First-principles data

crystal  space group  case  functional  remark  electron effective mass m* [m0]  expt.
InGa4ScN6  Cm  on the lattice of InGa4AlN6  DFT-PBEsol  -  0.20  -
orthorhombic tridymite (SiO2)  C222_1  ε = +1% along [100], all other strain components zero  DFT-PBEsol  -  0.55  SiO2 (amorphous): electron mass = 0.5 m_e (film, tunnelling effective mass, thermally grown thin oxide, Fowler-Nordheim tunnelling)
trigonal S  P3_121  -  SCAN  -  1.65  -
trigonal C6 Si5 Sn1  P3m1  -  DFT-PBE  -  0.30  -
monoclinic Pb6 S5 Se1  C2/m  (010) biaxial strain, ε∥ = +1.5%, ε⊥ = 0  DFT-PBE  -  0.16  -
PbSO4  Pmn21  -  AM05  -  0.79  -
tetragonal Nb1 O4 Y1  P-4m2  -  DFT-PBE  doubtful  0.63  -
S1 Sn1  -  isolated sheet  DFT-PBE  -  0.94  -
ScGaAl2O6  Pm  -  RPBE  -  0.42  -
monoclinic ordered Ga0.5Al0.5Sb  Cm  -  revPBE+D3  -  0.05  -
ScOBiS2  P4/nmm  -  r2SCAN+D3(BJ)  doubtful: the k-points may have missed a band edge, or a crossing of bands  0.21  -
W2S3Te  Imm2  -0.5% uniaxial strain along [100]  PBE+D3(BJ)  -  0.44  -
orthorhombic Nb1 O6 Pb2 Sc1  Amm2  -  MS2  doubtful  0.35  -
monoclinic ordered MoSe1.75Te0.25  Cm  +2% uniaxial strain parallel to [001]  rev-vdW-DF2  doubtful  0.61  -
monoclinic Ga3 Lu1 O6  Cm  -  DFT-PBEsol  -  0.28  -
monoclinic ordered CuIn0.5Al0.5O2  C2/m  -0.5% biaxial strain parallel to (001)  DFT-r2SCAN  -  0.55  -
triclinic Bi1 Cd1 O6 V1  P-1  -  DFT-PBEsol  -  0.95  -
InAl2Sb3  P3m1  at 4.5 GPa  DFT-r2SCAN  -  0.32  -
tetragonal Be1 O2 Zn1  I-42d  -  TASK  -  0.40  -
GeSc3SbSe7  P3m1  -  DFT-PBEsol  -  0.91  -
corundum-type In2O3  -  +1.5% uniaxial strain parallel to [0001]  DFT-PBE  -  0.15  unstrained In2O3 (Ia-3): electron mass = 0.3 m_e (density-of-states)
rhombohedral Ge1 Li2 O6 Te1  R3  -  LAK  -  0.52  -
Cu2GaAlO4  P-3m1  -  PBEsol+U  -  0.48  -
NaAg7O4  R-3m  -  mBJ  -  1.02  -